Calculated properties

Formula & Symmetry & System & Method & Remark & Result \\
\hline
Sb2Se & P-3m1 & neutral B interstitial, 36-atom cell, Sb-rich & MS1 & doubtful: it includes the strain energy of another functional's geometry & E_form 2.29 eV \\
NbIrNi4 & F-43m & - & DFT (r2SCAN) & - & near-Fermi-level density of states (DOS, window half-width ≈ 0.4 eV) 1.025 states/eV per atom \\
monoclinic Ba2LaTaO6 (barium lanthanum tantalum oxide) & C2/m & Sc-on-Ta substitution (ScTa), on 1 of 4 sublattice sites & MS1 & - & total magnetic moment per cell 2 Bohr magnetons; largest local magnetic moment (spin contribution) 0.279 Bohr magnetons \\
rhombohedral ordered Sn0.5Ge0.5Se0.5Te0.5(11-20) slab & R3m & slab thickness = 4.2 Å & DFT (r2SCAN) & - & calculated Eg (direct) 1.512 eV \\